Task: estimate the r²SCAN+rVV10 result for hexagonal Ba2Li2SbP (P-6m2).
Answer: in-plane (ab) electron effective mass 0.35 m_0 and conduction-band effective mass along c 0.84 m_0

Task: estimate the r²SCAN+rVV10 result for monoclinic Bi3Sr6P (P2_1/c).
Answer: conduction-band effective mass along c 0.14 m_0, me*[010] 0.14 m_0 and me* (⊥ bc) 0.16 m_0

Q: What does r²SCAN+rVV10 give for orthorhombic ScLuS2Br2 (Pmm2)?
A: The electron effective mass me* along the a direction is 1.2 m_0, the me*[010] is 1.5 m_0 and the conduction-band effective mass along c is 3.6 m_0.

Task: estimate the DFT (r2SCAN) result for LiSnF3 (R3m).
Answer: in-plane (ab) electron effective mass 0.56 m_0 and conduction-band effective mass along c 0.59 m_0

Task: estimate the r²SCAN+rVV10 result for orthorhombic C7H16N2O9 (P2_12_12).
Answer: conduction-band effective mass along c 3.5 m_0 and electron effective mass me* along the a direction 9.8 m_0

Q: What does r²SCAN+U give for LiCo(CO3)(PO4) (P21)?
A: The me*[010] is 0.44 m_0 and the electron effective mass along a direction 3° from [100] is 11 m_0.

Task: estimate the r²SCAN+rVV10 result for BaCeCuTeS2 (Cmcm).
Answer: electron effective mass me* along the a direction 0.44 m_0, conduction-band effective mass along c 1.1 m_0 and me*[010] 1.7 m_0

Q: What does r²SCAN+rVV10 give for triclinic C9H8ClNO3 (P-1)?
A: The electron effective mass at 2° from [110] is 3.0 m_0, the me* (4° from c*) is 7.5 m_0 and the electron effective mass at 4° from [1−10] is 16 m_0.

Task: estimate the r²SCAN+rVV10 result for rhombohedral SmBrClF (R3m).
Answer: in-plane (ab) electron effective mass 0.77 m_0 and conduction-band effective mass along c 2.4 m_0

Task: estimate the DFT (r2SCAN) result for rhombohedral Rb3Cs5F8 (R-3m).
Answer: in-plane (ab) electron effective mass 0.44 m_0 and conduction-band effective mass along c 0.45 m_0

Q: What does DFT (r2SCAN) give for zircon-type lutetium phosphate?
A: The in-plane (ab) electron effective mass is 0.47 m_0 and the conduction-band effective mass along c is 0.51 m_0.

Task: estimate the r²SCAN+rVV10 result for orthorhombic AlSr3As3 (Cmce).
Answer: conduction-band effective mass along c 0.47 m_0, me*[010] 0.59 m_0 and electron effective mass me* along the a direction 0.78 m_0